{"compound": "GaInTeS", "space_group": "R3m", "system": "Cm atomic arrangement with 100% mixed pairs", "method": "LDA", "remark": "doubtful: it includes the strain energy of another functional's geometry", "energy relative to the Pm order with 100% unlike pairs [meV/atom]": -17.05}